gaseous SiCl3OH, 10 Pa in 100 Pa of N2
functional: unimolecular rate theory on ωB97M-V//PBE0-D3(BJ)
remark: this method missed its lab check on main-group rates
log10 of the total unimolecular decomposition rate constant in s⁻¹ at 100 °C, one-step channels: -23.0
log10 of the total unimolecular decomposition rate constant in s⁻¹ at 200 °C, one-step channels: -15.0
log10 of the total unimolecular decomposition rate constant in s⁻¹ at 300 °C, one-step channels: -10.1
log10 of the total unimolecular decomposition rate constant in s⁻¹ at 400 °C, one-step channels: -6.7
temperature at which the total single-step unimolecular decomposition rate constant reaches 0.01 s⁻¹: 615 °C

gaseous Al(CH3CH(CH2)CH3)3, N₂ bath gas at 100 Pa, reactant at 10 Pa
functional: unimolecular rate theory on CCSD(T)//PBE0-D3(BJ)
remark: the same calculation in ωB97M-V missed its lab check on main-group rates
log10 of the total unimolecular decomposition rate constant in s⁻¹ at 100 °C, one-step channels: -2.3
log10 of the total unimolecular decomposition rate constant in s⁻¹ at 200 °C, one-step channels: 1.1
log10 of the total unimolecular decomposition rate constant in s⁻¹ at 300 °C, one-step channels: 3.3
log10 of the total unimolecular decomposition rate constant in s⁻¹ at 400 °C, one-step channels: 4.9
temperature at which the total single-step unimolecular decomposition rate constant reaches 0.01 s⁻¹: 110 °C

gaseous Al(CH3CH(CH2)CH3)2(MeCp), N₂ bath gas at 100 Pa, reactant at 10 Pa
functional: unimolecular rate theory on ωB97M-V//PBE0-D3(BJ)
remark: this method missed its lab check on main-group rates
log10 of the total unimolecular decomposition rate constant in s⁻¹ at 100 °C, one-step channels: -7.2
log10 of the total unimolecular decomposition rate constant in s⁻¹ at 200 °C, one-step channels: -3.0
log10 of the total unimolecular decomposition rate constant in s⁻¹ at 300 °C, one-step channels: -0.1
log10 of the total unimolecular decomposition rate constant in s⁻¹ at 400 °C, one-step channels: 1.8
temperature at which the total single-step unimolecular decomposition rate constant reaches 0.01 s⁻¹: 230 °C

gaseous Al(C2H5)Br2, N₂ bath gas at 100 Pa, reactant at 10 Pa
functional: unimolecular rate theory on ωB97M-V//PBE0-D3(BJ)
remark: this method missed its lab check on main-group rates
log10 of the total unimolecular decomposition rate constant in s⁻¹ at 100 °C, one-step channels: -9.3
log10 of the total unimolecular decomposition rate constant in s⁻¹ at 200 °C, one-step channels: -4.6
log10 of the total unimolecular decomposition rate constant in s⁻¹ at 300 °C, one-step channels: -1.6
log10 of the total unimolecular decomposition rate constant in s⁻¹ at 400 °C, one-step channels: 0.5
temperature at which the total single-step unimolecular decomposition rate constant reaches 0.01 s⁻¹: 285 °C

gaseous Al(N(CH3)2)2(CH3O), 10 Pa in 100 Pa of N2
functional: unimolecular rate theory on CCSD(T)//PBE0-D3(BJ)
remark: the same calculation in ωB97M-V missed its lab check on main-group rates
log10 of the total unimolecular decomposition rate constant in s⁻¹ at 100 °C, one-step channels: -12.5
log10 of the total unimolecular decomposition rate constant in s⁻¹ at 200 °C, one-step channels: -7.1
log10 of the total unimolecular decomposition rate constant in s⁻¹ at 300 °C, one-step channels: -3.6
log10 of the total unimolecular decomposition rate constant in s⁻¹ at 400 °C, one-step channels: -1.1
temperature at which the total single-step unimolecular decomposition rate constant reaches 0.01 s⁻¹: 360 °C

gaseous Al(CH3CH(CH2)CH3)2(Me-amd), 10 Pa in 100 Pa of N2, Me-amd: N,N'-dimethylacetamidinate
functional: unimolecular rate theory on ωB97M(2)//PBE0-D3(BJ)
remark: the same calculation in ωB97M-V missed its lab check on main-group rates; faster routes may be missing
log10 of the total unimolecular decomposition rate constant in s⁻¹ at 100 °C, one-step channels: -19.1
log10 of the total unimolecular decomposition rate constant in s⁻¹ at 200 °C, one-step channels: -12.3
log10 of the total unimolecular decomposition rate constant in s⁻¹ at 300 °C, one-step channels: -7.8
log10 of the total unimolecular decomposition rate constant in s⁻¹ at 400 °C, one-step channels: -4.5
temperature at which the total single-step unimolecular decomposition rate constant reaches 0.01 s⁻¹: 490 °C

gaseous SiBr(CH3)3, N₂ bath gas at 100 Pa, reactant at 10 Pa
functional: unimolecular rate theory on CCSD(T)//PBE0-D3(BJ)
remark: the same calculation in ωB97M-V missed its lab check on main-group rates; faster routes may be missing
log10 of the total unimolecular decomposition rate constant in s⁻¹ at 100 °C, one-step channels: -28.6
log10 of the total unimolecular decomposition rate constant in s⁻¹ at 200 °C, one-step channels: -19.6
log10 of the total unimolecular decomposition rate constant in s⁻¹ at 300 °C, one-step channels: -13.8
log10 of the total unimolecular decomposition rate constant in s⁻¹ at 400 °C, one-step channels: -9.7
temperature at which the total single-step unimolecular decomposition rate constant reaches 0.01 s⁻¹: 680 °C

gaseous Al(dmap)(CH3)2, 10 Pa in 100 Pa of N2, dmap: 1-dimethylamino-2-propoxide
functional: unimolecular rate theory on CCSD(T)//PBE0-D3(BJ)
remark: the same calculation in ωB97M-V missed its lab check on main-group rates
log10 of the total unimolecular decomposition rate constant in s⁻¹ at 100 °C, one-step channels: -22.3
log10 of the total unimolecular decomposition rate constant in s⁻¹ at 200 °C, one-step channels: -14.9
log10 of the total unimolecular decomposition rate constant in s⁻¹ at 300 °C, one-step channels: -9.8
log10 of the total unimolecular decomposition rate constant in s⁻¹ at 400 °C, one-step channels: -5.9
temperature at which the total single-step unimolecular decomposition rate constant reaches 0.01 s⁻¹: 525 °C

gaseous Co(iPr-amd)2, 10 Pa in 100 Pa of N2, iPr-amd: N,N'-diisopropylacetamidinate
functional: unimolecular rate theory on r2SCAN-D4//PBE0-D3(BJ)
remark: the same calculation in ωB97M-V missed its lab check on main-group rates
log10 of the total unimolecular decomposition rate constant in s⁻¹ at 100 °C, one-step channels: -13.0
log10 of the total unimolecular decomposition rate constant in s⁻¹ at 200 °C, one-step channels: -5.7
log10 of the total unimolecular decomposition rate constant in s⁻¹ at 300 °C, one-step channels: -0.9
log10 of the total unimolecular decomposition rate constant in s⁻¹ at 400 °C, one-step channels: 1.3
temperature at which the total single-step unimolecular decomposition rate constant reaches 0.01 s⁻¹: 275 °C

gaseous Al(C2H5)2(MeCp), N₂ bath gas at 100 Pa, reactant at 10 Pa
functional: unimolecular rate theory on PBE0-D3(BJ)
remark: the same calculation in ωB97M-V missed its lab check on main-group rates
log10 of the total unimolecular decomposition rate constant in s⁻¹ at 100 °C, one-step channels: -9.1
log10 of the total unimolecular decomposition rate constant in s⁻¹ at 200 °C, one-step channels: -4.4
log10 of the total unimolecular decomposition rate constant in s⁻¹ at 300 °C, one-step channels: -1.4
log10 of the total unimolecular decomposition rate constant in s⁻¹ at 400 °C, one-step channels: 0.8
temperature at which the total single-step unimolecular decomposition rate constant reaches 0.01 s⁻¹: 275 °C

gaseous Zn(C2H5)F, N₂ bath gas at 100 Pa, reactant at 10 Pa
functional: unimolecular rate theory on r2SCAN-D4//PBE0-D3(BJ)
remark: the same calculation in ωB97M-V missed its lab check on main-group rates
log10 of the total unimolecular decomposition rate constant in s⁻¹ at 100 °C, one-step channels: -17.8
log10 of the total unimolecular decomposition rate constant in s⁻¹ at 200 °C, one-step channels: -11.3
log10 of the total unimolecular decomposition rate constant in s⁻¹ at 300 °C, one-step channels: -6.8
log10 of the total unimolecular decomposition rate constant in s⁻¹ at 400 °C, one-step channels: -3.7
temperature at which the total single-step unimolecular decomposition rate constant reaches 0.01 s⁻¹: 470 °C

gaseous SiBr3CH3, N₂ bath gas at 100 Pa, reactant at 10 Pa
functional: unimolecular rate theory on r2SCAN-D4//PBE0-D3(BJ)
remark: the same calculation in ωB97M-V missed its lab check on main-group rates
log10 of the total unimolecular decomposition rate constant in s⁻¹ at 100 °C, one-step channels: -28.2
log10 of the total unimolecular decomposition rate constant in s⁻¹ at 200 °C, one-step channels: -19.0
log10 of the total unimolecular decomposition rate constant in s⁻¹ at 300 °C, one-step channels: -12.6
log10 of the total unimolecular decomposition rate constant in s⁻¹ at 400 °C, one-step channels: -8.2
temperature at which the total single-step unimolecular decomposition rate constant reaches 0.01 s⁻¹: 630 °C

gaseous Al(CH3CH(CH3)O)I2, N₂ bath gas at 100 Pa, reactant at 10 Pa
functional: unimolecular rate theory on PBE0-D3(BJ)
remark: the same calculation in ωB97M-V missed its lab check on main-group rates
log10 of the total unimolecular decomposition rate constant in s⁻¹ at 100 °C, one-step channels: -6.1
log10 of the total unimolecular decomposition rate constant in s⁻¹ at 200 °C, one-step channels: -0.9
log10 of the total unimolecular decomposition rate constant in s⁻¹ at 300 °C, one-step channels: 2.0
log10 of the total unimolecular decomposition rate constant in s⁻¹ at 400 °C, one-step channels: 3.6
temperature at which the total single-step unimolecular decomposition rate constant reaches 0.01 s⁻¹: 175 °C

gaseous Ir(MeCp)(cod), 10 Pa in 100 Pa of N2, cod: 1,5-cyclooctadiene
functional: unimolecular rate theory on PBE0-D3(BJ)
remark: the same calculation in ωB97M-V missed its lab check on main-group rates; faster routes may be missing
log10 of the total unimolecular decomposition rate constant in s⁻¹ at 100 °C, one-step channels: -31.8
log10 of the total unimolecular decomposition rate constant in s⁻¹ at 200 °C, one-step channels: -21.4
log10 of the total unimolecular decomposition rate constant in s⁻¹ at 300 °C, one-step channels: -15.3
log10 of the total unimolecular decomposition rate constant in s⁻¹ at 400 °C, one-step channels: -10.9
temperature at which the total single-step unimolecular decomposition rate constant reaches 0.01 s⁻¹: 720 °C

gaseous IrO2, 10 Pa in 100 Pa of N2
functional: unimolecular rate theory on ωB97M(2)//PBE0-D3(BJ)
remark: the same calculation in ωB97M-V missed its lab check on main-group rates; far from the other functionals
log10 of the total unimolecular decomposition rate constant in s⁻¹ at 100 °C, one-step channels: -62.1
log10 of the total unimolecular decomposition rate constant in s⁻¹ at 200 °C, one-step channels: -46.9
log10 of the total unimolecular decomposition rate constant in s⁻¹ at 300 °C, one-step channels: -37.1
log10 of the total unimolecular decomposition rate constant in s⁻¹ at 400 °C, one-step channels: -30.2

gaseous SiH(CH3)3, N₂ bath gas at 100 Pa, reactant at 10 Pa
functional: unimolecular rate theory on ωB97M(2)//PBE0-D3(BJ)
remark: the same calculation in ωB97M-V missed its lab check on main-group rates
log10 of the total unimolecular decomposition rate constant in s⁻¹ at 100 °C, one-step channels: -31.6
log10 of the total unimolecular decomposition rate constant in s⁻¹ at 200 °C, one-step channels: -22.0
log10 of the total unimolecular decomposition rate constant in s⁻¹ at 300 °C, one-step channels: -15.7
log10 of the total unimolecular decomposition rate constant in s⁻¹ at 400 °C, one-step channels: -11.0
temperature at which the total single-step unimolecular decomposition rate constant reaches 0.01 s⁻¹: 700 °C